* CoCu2Pt2 (space group #164): MACE-MPA-0 (machine-learned potential) polycrystalline shear modulus in the Voigt-Reuss-Hill approximation 76.31 GPa, Hill Young's modulus E_H 202.5 GPa, elastic stiffness coefficient c11 329.3 GPa, elastic stiffness coefficient c12 160.5 GPa, elastic stiffness coefficient c13 120.7 GPa, elastic stiffness coefficient c33 299.4 GPa
* Co3Hf2NiSi4 (space group #21): SevenNet-l3i5 (machine-learned potential) polycrystalline shear modulus in the Voigt-Reuss-Hill approximation 57.68 GPa, Hill Young's modulus E_H 157.5 GPa, Poisson's ratio (Voigt–Reuss–Hill average) 0.366, longitudinal acoustic velocity (polycrystalline average) 5.594 km/s, S-wave velocity of the polycrystalline material 2.575 km/s, θ_D^el 363.2 K
* Ba2GaZn (space group #44): PET-OMat-S (machine-learned potential) polycrystalline shear modulus in the Voigt-Reuss-Hill approximation 11.78 GPa, Hill Young's modulus E_H 30.18 GPa, Poisson's ratio (Voigt–Reuss–Hill average) 0.280, longitudinal acoustic velocity (polycrystalline average) 2.718 km/s, S-wave velocity of the polycrystalline material 1.502 km/s, θ_D^el 156.0 K
* AuCu3-type Pb3U: SevenNet-0 (machine-learned potential) polycrystalline shear modulus in the Voigt-Reuss-Hill approximation 14.71 GPa, Hill Young's modulus E_H 40.78 GPa, Poisson's ratio (Voigt–Reuss–Hill average) 0.386, longitudinal acoustic velocity (polycrystalline average) 2.507 km/s, S-wave velocity of the polycrystalline material 1.081 km/s, θ_D^el 119.3 K
* C3HfNbW (space group #156): MACE-MPA-0 (machine-learned potential) polycrystalline shear modulus in the Voigt-Reuss-Hill approximation 171.6 GPa, Hill Young's modulus E_H 439.4 GPa, elastic stiffness coefficient c11 547.5 GPa, elastic stiffness coefficient c12 200.7 GPa, elastic stiffness coefficient c13 246.1 GPa, elastic stiffness coefficient c33 521.5 GPa
* KO2Ta (space group #194): DFT-r2SCAN polycrystalline shear modulus in the Voigt-Reuss-Hill approximation 103.8 GPa, Hill Young's modulus E_H 256.8 GPa, elastic stiffness coefficient c11 351.1 GPa, elastic stiffness coefficient c12 110.7 GPa, elastic stiffness coefficient c13 60.27 GPa
* O5Pb2Ti2 (space group #47): MACE-MPA-0 (machine-learned potential) polycrystalline shear modulus in the Voigt-Reuss-Hill approximation 54.82 GPa, Hill Young's modulus E_H 144.0 GPa, Poisson's ratio (Voigt–Reuss–Hill average) 0.313, longitudinal acoustic velocity (polycrystalline average) 5.085 km/s, S-wave velocity of the polycrystalline material 2.653 km/s, θ_D^el 366.8 K
* Fe2Co3Zn (space group P-3m1): MACE-MPA-0 (machine-learned potential) polycrystalline shear modulus in the Voigt-Reuss-Hill approximation 86.65 GPa, Hill Young's modulus E_H 226.7 GPa, elastic stiffness coefficient c11 343.4 GPa, elastic stiffness coefficient c12 141.2 GPa, elastic stiffness coefficient c13 109.6 GPa, elastic stiffness coefficient c33 367.5 GPa